Calculated properties

| formula | space group | system | theory | remark | result |
|---|---|---|---|---|---|
| Ta(110) with 3.3 F per nm² on its terrace | - | etch step *TaF2 + *F → TaF3(g) (the Ta is an adatom, and takes F from the terrace), 1.23 nm² cell | RPBE//r²SCAN+rVV10 | not checked against measurements; a structure isn't fully relaxed | max_(i<j) (E$_j$ − E$_i$) along the reaction path, including desorption 3.02 eV |
| amorphous MgAl$_2$O$_4$ network | - | one N2 molecule | r²SCAN on r²SCAN+rVV10 geometries | not checked against measurements; a learned potential made the glass; in some cells the gas is partly an ion, which semilocal DFT favours | median lowest-site insertion energy E$_{ins}$ (5 cells, free-gas reference, negative = bound) 1.25 eV |
| bare hexagonal La$_2$O$_3$(0001) | - | ordered monolayer of the thiol C8H18S (R-SH → RS* + H*, R = octyl, H* on a surface anion) | r²SCAN+rVV10 on rev-vdW-DF2 geometries | this kind of calculation missed its lab check; at one density or more, includes a rearrangement of the surface | packing density with the lowest energy per molecule among 2.99, 3.74 and 4.99 3.74 molecules/nm² |
| reaction C2H5* → C2H4* + H* on Al-terminated Al3Ta(110) precovered with 4.3 C2H5 per nm² | - | in-plane cell area 1.4 nm² | r²SCAN+rVV10//rev-vdW-DF2 | the same calculation in rev-vdW-DF2 missed its lab check on clean surfaces' barriers | barrier height from the adsorbed reactant to the transition state 1.13 eV; activation barrier for the back reaction starting from separately adsorbed products 0.73 eV |
| Sr adatom on a free-standing InSe monolayer containing a single top-layer Se vacancy | - | - | RPBE on r²SCAN+rVV10 geometries | the same calculation in r2SCAN+rVV10 missed its lab check | energy of the transition state for crossing the sheet, with the free atom as zero -0.99 eV; transition-state energy for passing through the sheet, relative to an adatom on the pristine sheet -0.08 eV |
| a free-standing (0001) film of 6 cation layers cut from wurtzite (P63mc) GaN | - | 2×2 cell, with 1 × (Cl⁻ added on the positive face and H⁺ added on the negative face) per 35 Å² cell | r²SCAN+rVV10 | not checked against measurements; unsure, as the film's gap is nearly or fully closed in r2SCAN+rVV10; only metastable; rough | E(triplet) − E(singlet) -0.5 eV |
| ordered Hf$_{0.5}$Zr$_{0.5}$O$_2$ | Pc, no. 7 | point defect V$_{Hf}$, spin magnetic moments of 1 and 0 μB in charge states -1 and -2, respectively | HSE06 | such values missed their lab check | relaxation energy in charge state -1, from the equilibrium geometry of charge state -2 1.49 eV; S$_{HR}$ in charge state -1, from the geometry of charge state -2 36; effective phonon energy ħΩ in charge state -1, along the -1/-2 configuration coordinate 37 meV; relaxation energy in charge state -2, from the equilibrium geometry of charge state -1 1.59 eV; S$_{HR}$ in charge state -2, from the geometry of charge state -1 36; effective phonon energy ħΩ in charge state -2, along the -1/-2 configuration coordinate 40 meV |
| wurtzite AlN | - | point defect Sb$_{N}$, charge +3, spin 3/2, about C3v symmetry, nucleus: N with 4 Al at 1.83 to 1.92 Å, 3.17 Å from the atom with the most spin, mean of 6 alike | HSE06 | the ground state is unsure; the sign means little, as η is near 1 | ¹⁴N quadrupole coupling constant e²qQ/h -0.32 MHz; EFG asymmetry parameter η 0.98 |
| monoclinic HfO2 | P21/c | In on Hf's site next to Nb on Hf's site, charge -1, spin 1/2, about C1 symmetry, nucleus: In with 7 O at 2.12 to 2.39 Å, part of the defect, 3.84 Å from the atom with the most spin | HSE06 | the isotropic part lacks core polarization | ¹¹⁵In hyperfine A-tensor eigenvalue with the smallest absolute value 86.7 MHz; intermediate-magnitude principal value of the ¹¹⁵In hyperfine tensor 86.9 MHz; A(¹¹⁵In) principal value (largest in magnitude) 92.4 MHz |
| amorphous InGaZnO$_4$ with a surface OH density of 6.9 nm⁻² | - | band of the Ga-O stretch of OH bonded to Ga (the higher in wavenumber of 2 such; one mode per cell) at the reacting site before the step O-ZrCl3* + H2O → O-ZrCl2(OH)* + HCl (earlier: ZrCl4 binds at O-H and loses Cl as HCl), in-plane cell area of 1.2 nm² | PBEsol | not checked against measurements; one small patch, and a learned potential made the glass; other bonds also changed, which the equation doesn't show | infrared intensity per cell for polarization perpendicular to the surface 2.2 km/mol |
| wurtzite AlN with Fe on 8.33% of the cation sites | - | stress-free, one quasi-random Al44Fe4N48 cell, single domain | PBEsol | not checked against measurements; the gap is narrow, which makes responses unsure | piezoelectric constant e$_{33}$ 1.52 C/m2; piezoelectric constant e$_{31}$ -0.61 C/m2; piezoelectric constant e$_{15}$ -0.31 C/m2; effective e$_{31}$ of a clamped film -1.11 C/m2 |
| B_Si at the coincidence-site-lattice interface between Si-terminated CoSi$_2$(111) and N-terminated wurtzite AlN(000$\bar{1}$) | - | one solute per 1.10 nm² of interface, lattice-matched at 9:13 surface cells with a 13.9° twist, mismatch strain of 0.7% and 0.7% taken up by AlN | r2SCAN | not checked against measurements; an idealized interface, with no sites tried inside the AlN; the conductor would break within itself first; includes a transfer of charge that parted faces wouldn't have | surface segregation energy from a substitutional site in bulk CoSi$_2$ to the AlN fracture surface (negative if favorable) -4.28 eV |
| polar orthorhombic (Pca21) Hf$_{0.5}$Zr$_{0.5}$O$_2$ with Be on 3.12% of the cation sites and compensating vacancies on 1.56% of the O sites | - | coherent with the (001) plane of the polar phase at +2% biaxial strain, in its own most stable orientation, one SQS supercell (Zr$_{16}$Hf$_{15}$BeO$_{63}$) | r2SCAN | not checked against measurements | ΔE relative to the polar Pca2_1 film -15.9 meV per formula unit |
| nitrogen at the coincidence-lattice interface between the (001) faces of Mo and TiN | - | one solute per 0.79 nm² of interface, lattice-matched at 8:9 surface cells with a 45° twist, mismatch strain of -0.7% and -0.7% taken up by TiN | PBEsol | the same calculation in r2SCAN missed its lab check; an idealized interface, with no sites tried inside the TiN | Rice-Wang change in work of separation per solute atom, solute on the TiN fracture surface (negative if embrittling) 2.03 eV |
| O out-diffusion at the Ni/Si-terminated NiSi(010) surface | - | a, b, c labelled so that b < a < c, 1.7 O atoms per square nanometre, from the lowest-energy site no deeper than 2.15 Å to the lowest-energy site on the surface | rev-vdW-DF2 | not checked against measurements; a whole plane shifted sideways, so it may depend on the slab's size; a lower route may have been missed | overall energy barrier without zero-point correction 0.62 eV |
| the aqueous cleavage of the W-O bond of WO2(OH)-OWO2OH (a cluster model of WO3) by H3PO4 | - | 4 further explicit waters, etchant at 1 mol/L, a path on which the metal first binds the new group | ωB97M-V/C-PCM//B3LYP-D4 | this method missed its lab check; includes the metal's uptake of water; the metal may hold too few waters; forms with a further bridge, which can be much lower, were left out | Gibbs free energy of association of the separated reactants into the reactant complex at 25 °C -99.3 kJ mol⁻¹; Gibbs free energy at 25 °C of intermediate Int1 (after the metal binds a new ligand other than water, before bond cleavage) referenced to the infinitely separated reactants -39.5 kJ mol⁻¹; ΔG(separated reactants → TS2) at 25 °C (H transfer) -14.3 kJ mol⁻¹; G$_{rel}$ of intermediate 2 after coordination of a new non-water ligand to the metal and before bond cleavage (25 °C, reference: separated reactants) -81.6 kJ mol⁻¹; ΔG(separated reactants → H-transfer TS3) at 25 °C -32.7 kJ mol⁻¹; third-intermediate free energy relative to infinitely separated reactants (non-water ligand added to the metal, bond still intact, T = 25 °C) -72.9 kJ mol⁻¹ |
| amorphous InGaO_x (In/Ga = 1/5) | - | O atom (bonded to 3 Ga; 2.58 Å from the defect) at interstitial H (charge -1; as H on metal; nearest metals In at 1.8 Å, Ga at 2.5 Å, Ga at 2.7 Å, Ga at 2.9 Å and Ga at 3.0 Å) | LAK on r²SCAN geometries | such values missed their lab check; a learned potential made the glass; usually not the lowest form at this charge | ¹⁷O NMR quadrupolar coupling parameter C_Q 6.02 MHz |
| amorphous InGaO_x (In/Ga = 1/2) | - | Ga atom (neighbours O at 1.86, 1.93, 2.05 and 2.11 Å; H at 1.56 Å; nearest metal Ga at 3.02 Å; 1.56 Å from the defect) at an O vacancy holding one H (charge -1; as H on metal; the missing O was bonded to 1 In and 2 Ga; nearest metals Ga at 1.6 Å, In at 1.7 Å, Ga at 2.1 Å, Ga at 3.2 Å and Ga at 3.8 Å) | r²SCAN ΔSCF | not checked against measurements; a learned potential made the glass; metals trap two of the electrons, and in HSE06 such forms are almost never as stable as charge +1; without the cell's charged background, about 0.2 eV higher per unit of positive charge | Ga 2p core-level binding energy shift relative to the Ga average in the defect-free film -0.48 eV |
| NH$_2$/NH-terminated β-Si$_3$N$_4$(0001) (6.0 NH$_2$/nm², 6.0 NH/nm²) | - | etch step (*N)2(*NH)SiCl + HCl(g) + H2O(g) → (*N)(*NH)SiCl2 + *NH + H2O(g) (HCl breaking the Si-N back bond (to *N), with H2O as the proton's relay), simulation cell of 1.50 nm² | HSE06-D3(BJ)//r²SCAN+rVV10 with a ωB97M-V cluster correction | r2SCAN+rVV10 missed its lab check on barriers; a higher saddle may lie on the way; a proton is already shared or passed in the adsorbed state | E$_{act}$ (adsorbed reactants → TS) 3.24 eV |
| initially bare cubic TaN(100), then modified (N replaced by 3 F: 5.2 per nm²) | - | recoil ejection of F from the surface, kick along the outward normal to the F atom, which has 2 F-Ta bonds to the surface and is outermost, 0.77 nm² cell at 0 K, one trajectory after a recoil of 6.396 eV | r²SCAN molecular dynamics | the fragment may still share charge with the slab where its flight was stopped | m(F) within the atomic spheres at t = 6.85 fs 0.00 μB; m(F) within the atomic spheres at t = 14.51 fs 0.00 μB; m(F) within the atomic spheres at t = 21.83 fs 0.00 μB; m(F) within the atomic spheres at t = 31.92 fs 0.00 μB; m(F) within the atomic spheres at t = 43.36 fs 0.31 μB; m(F) within the atomic spheres at t = 53.7 fs 0.38 μB |
| gaseous SBr2 | - | name: sulfur dibromide | binary-encounter-Bethe (BEB) theory on G0W0 levels//ωB97X-D3(BJ) | this method missed its lab check | total electron ionization (EI) cross-section maximum 12.3 Å² |
| O on N's site with added H near the interface of Si3N4 on the polar faces of Al0.25Ga0.75N | - | in the Al$_{0.25}$Ga$_{0.75}$N layer, 4.1 Å from its metal-polar (0001) boundary with Si$_3$N$_4$ (interface 1) | TASK | one site in one model; shallow levels aren't counted; the passivant doesn't stay bonded at the defect; its depth differs with its charge | lowest-energy charge state with the Fermi level at the Al$_{0.25}$Ga$_{0.75}$N valence band edge 2 e; stable charge state at the CBM of Al$_{0.25}$Ga$_{0.75}$N 0.00 e |
| reaction Al(C2H5)3* → Al(C2H5)2* + C2H5* on Al-terminated γ-TiAl(110) precovered with 8.8 Cl per nm² | - | in-plane cell area 1.37 nm² | optB88-vdW//rev-vdW-DF2 | the same calculation in rev-vdW-DF2 missed its lab check on clean surfaces' barriers; the surface itself rearranges; counts from the reactant's rearranged layer; the top may be too high, as its layer is in a higher form than the reactant's; the search may have missed a lower arrangement of the layer; may include a further rebuilding of the surface; the layer is metastable; it binds differently on the clean surface | ΔE$_a$,app (covered − clean), with gas-phase reference states 0.66 eV |
| amorphous GaZnO_x (Ga/Zn = 1/2) | - | Zn atom (bonded to 4 O; 3.24 Å from the defect) at an O vacancy (charge +2; the missing O was bonded to 1 Ga and 2 Zn; nearest metals Zn at 1.7 Å, Ga at 2.6 Å, Zn at 3.1 Å, Zn at 3.2 Å and Ga at 3.3 Å) | HSE06 on r²SCAN geometries | such values missed their lab check; a learned potential made the glass | C_Q(⁶⁷Zn) 24.3 MHz |
| Mo2C | Pbcn | F trapped at a vacancy of Mo, F next to 3 Mo and 1 C | RPBE on rescaled r²SCAN geometries | not checked against measurements | interstitial F–vacancy binding energy without zero-point correction (positive = attractive) 2.36 eV; zero-point-corrected vacancy binding energy E$_{bind}$ of interstitial F (ZPE from r2SCAN, positive when binding is favorable) 2.35 eV |
| thermal ALD of Cu on Cu(111) with an Cu(dmap)2 half-cycle followed by a N$_2$O half-cycle | - | doses: 10 Pa for 2 s then 100 Pa for 10 s, with 5 s purges, dmap: 1-dimethylamino-2-propoxide | a mean-field microkinetic model on r²SCAN+rVV10//rev-vdW-DF2 (worse than guessing on published processes) | this model missed its lab check; deposition by the precursor itself is probably false at low temperatures; the precursor already loosens a ligand as it lands; the model has no sink for the precursor's carbon, so any that stays limits growth; saturation is unsure, as dense layers rebuild the surface; unlimited, CVD-like growth from an endless supply of gas, with solid C favoured | net growth per cycle (GPC) of Cu at 300 °C 79000 atoms/nm²; net growth per cycle (GPC) of Cu at 400 °C 120000 atoms/nm² |
| one Se atom on free-standing graphene with a four-atom hole (one C and its three neighbours) | - | - | r²SCAN+rVV10 | barely checked against measurements; a lower site may be missing | E$_b$ (most stable site, vs. free atom, positive when bound) 3.74 eV |
| WO₂Cl₂ + SiH₂Cl₂ → WH(O)₂Cl + SiHCl₃ (gas-phase ligand exchange) | - | - | r²SCAN-D4//ωB97X-D3(BJ) | not checked against measurements | reaction enthalpy ΔH$_r$ (298 K) 41.9 kJ mol⁻¹ |
| amorphous In-Ga-Zn oxide (In:Ga:Zn = 1:4:1) | - | O atom (neighbours Ga at 1.89 Å (which has 4 O), Ga at 1.96 Å (4 O), Ga at 1.98 Å (4 O), Zn at 2.19 Å (4 O); 3.83 Å from the defect) at an O vacancy (charge +2; the missing O was bonded to 3 Ga; nearest metals Ga at 2.4 Å, Ga at 2.8 Å, Ga at 2.9 Å, Ga at 3.2 Å and Ga at 3.3 Å), 1 eV broadening, energy scale calibrated to ZnO's measured peak | r²SCAN with a full core hole | such values missed their lab check; a learned potential made the glass; includes a lasting rearrangement of the glass | O K-edge onset energy (σ = 0.25 Mb) 533.32 eV; absorption-weighted mean photon energy ⟨E⟩ at the O K edge from 528 to 548 eV 538.43 eV; O K-edge XAS peak position (1st of 2 peaks) 534.9 eV; photon energy of O K-edge absorption peak 2 of 2 538.2 eV |
| MoSi2 | I4/mmm | stoichiometric crystal | r²SCAN + transition-state theory with r²SCAN vibrations | this method missed its lab check on diffusion in compounds; uses lower magnetic states in which it wasn't relaxed; may not be converged with the cell's size; a lower path may exist | E$_a$ of Mo net-transport diffusivity (not tracer) at 300 °C, ⊥ c 6.97 eV; base-10 logarithm of the in-plane (basal) diffusion coefficient of Mo for net transport rather than tracer motion, in cm²/s, at 100 °C -93.0; base-10 logarithm of the in-plane (basal) diffusion coefficient of Mo for net transport rather than tracer motion, in cm²/s, at 300 °C -60.2; base-10 logarithm of the in-plane (basal) diffusion coefficient of Mo for net transport rather than tracer motion, in cm²/s, at 400 °C -51.1; pre-exponential factor of the net-transport (non-tracer) diffusion coefficient of Mo in the basal plane 10 cm²/s; ΔV* for Mo diffusion ⊥ c (net transport, not tracer) 1.25 atomic volumes |
| elementary step TaI$_5$* → TaI$_4$* + I* on the Si-terminated (10$\bar{1}$2) surface of TaSi$_2$ at a preadsorbed Si coverage of 11.8 nm⁻² | - | in-plane cell area 1.53 nm² | harmonic transition-state theory on optB88-vdW//rev-vdW-DF2 | the same calculation in rev-vdW-DF2 missed its lab check on clean surfaces' barriers; an adsorbed state may be short-lived; the saddle has no imaginary mode on a rigid slab; may be too fast, as any rise to the separated fragments isn't counted | log₁₀ of the forward rate constant k$_f$ (s⁻¹) at 200 °C 12.0; log₁₀ of the forward rate constant k$_f$ (s⁻¹) at 300 °C 12.1; log₁₀ of the forward rate constant k$_f$ (s⁻¹) at 400 °C 12.1 |
| gaseous Mn(MeCp)(CO) | - | name: carbonyl(methylcyclopentadienyl)manganese | CCSD(T)//ωB97X-D3(BJ) | spin-contaminated | adiabatic ionization energy (AIE) 5.94 eV |